First-principles data

GaCl$_{3}$ bound to hydroxylated α-Al$_{2}$O$_{3}$(0001), areal density of bridging OH 15.3/nm², not dissociated, surface concentration 0.73E14 cm-2 | r2SCAN+rVV10 | shortest Ga-O bond length between adsorbate and surface: 1.91 Å | shortest O-H···Cl hydrogen bond length, from surface H to acceptor Cl: 2.20 Å | largest change in d(Ga–Cl) from the free to the adsorbed molecule: 0.086 Å
GaCl on α-cristobalite SiO$_{2}$(101) with 4.9 single silanols per nm², not dissociated, surface concentration 0.61E14 cm-2 | r2SCAN+rVV10 | shortest Ga-O bond length between adsorbate and surface: 2.51 Å | shortest O-H···Cl hydrogen bond length, from surface H to acceptor Cl: 2.05 Å | largest change in d(Ga–Cl) from the free to the adsorbed molecule: 0.147 Å